- NpNa2Br6 (space group P42/mnm): r2SCAN+rVV10 shifted to the HSE06 gap long-wavelength limit of the optical refractive index n∞ 1.79, electronic contribution to the dielectric constant 3.21, refractive index at a wavelength of 589 nm 1.84, long-wavelength birefringence 0.030, birefringence Δn at 589 nm 0.037, reciprocal dispersive power 20
- Np3CeRb4S8 (space group R-3m): r2SCAN+rVV10 shifted to the HSE06 gap long-wavelength limit of the optical refractive index n∞ 2.31, electronic contribution to the dielectric constant 5.36, refractive index at a wavelength of 589 nm 2.69, long-wavelength birefringence 0.337, birefringence Δn at 589 nm 0.714, direct optical absorption onset E_onset at 1 μm⁻¹ 1.69 eV
- AgLaTe2 (space group P21/c): r2SCAN+rVV10 shifted to the HSE06 gap long-wavelength limit of the optical refractive index n∞ 3.21, electronic contribution to the dielectric constant 10.3, refractive index at a wavelength of 589 nm 3.93, long-wavelength birefringence 0.151, birefringence Δn at 589 nm 0.321, direct optical absorption onset E_onset at 1 μm⁻¹ 1.38 eV
- Sr3Fe2IrO9 (space group P-3m1): r2SCAN+U shifted to the HSE06 gap long-wavelength limit of the optical refractive index n∞ 2.48, electronic contribution to the dielectric constant 6.16, refractive index at a wavelength of 589 nm 3.06, long-wavelength birefringence 0.004, birefringence Δn at 589 nm 0.278, direct optical absorption onset E_onset at 1 μm⁻¹ 2.02 eV
- SbSeBr (space group Pnma): r2SCAN+rVV10 shifted to the HSE06 gap long-wavelength limit of the optical refractive index n∞ 2.99, electronic contribution to the dielectric constant 8.91, refractive index at a wavelength of 589 nm 3.46, long-wavelength birefringence 0.390, birefringence Δn at 589 nm 0.536, direct optical absorption onset E_onset at 1 μm⁻¹ 2.26 eV
- AlPS4 (space group I222): r2SCAN+rVV10 shifted to the HSE06 gap long-wavelength limit of the optical refractive index n∞ 2.09, electronic contribution to the dielectric constant 4.37, refractive index at a wavelength of 589 nm 2.15, long-wavelength birefringence 0.177, birefringence Δn at 589 nm 0.193, reciprocal dispersive power 25
- UNa2F8 (space group I4/mmm): r2SCAN shifted to the HSE06 gap long-wavelength limit of the optical refractive index n∞ 1.60, electronic contribution to the dielectric constant 2.57, refractive index at a wavelength of 589 nm 1.64, long-wavelength birefringence 0.018, birefringence Δn at 589 nm 0.020, reciprocal dispersive power 25
- GaNiNb (space group F-43m): r2SCAN shifted to the HSE06 gap long-wavelength limit of the optical refractive index n∞ 5.67, electronic contribution to the dielectric constant 32.1, refractive index at a wavelength of 589 nm 6.29, direct optical absorption onset E_onset at 1 μm⁻¹ 0.28 eV, calculated absorption onset energy minus bandgap 0.07 eV, direct optical absorption onset E_onset at 10 μm⁻¹ 1.01 eV